Computed values

We ran HSE06 on the Ti_In defect in wolframite-type InVO₄ [No. 13] (substitution level 1/4) and found that its theoretical largest E_g near the Fermi energy is 2.095 eV, its theoretical gap between the highest occupied and lowest unoccupied levels is 2.095 eV, its total magnetization of the cell is 1 μ_B and its maximum atom-resolved spin moment is 0.811 μ_B.

We ran PBEsol on the Hg_Zn defect (site 1 of 3) in ordered Mg₀.₁₂₅Cd₀.₁₂₅Zn₀.₇₅S [No. 111] (substitution level 1/12) and found that its theoretical largest E_g near the Fermi energy is 1.740 eV and its theoretical gap between the highest occupied and lowest unoccupied levels is 1.740 eV.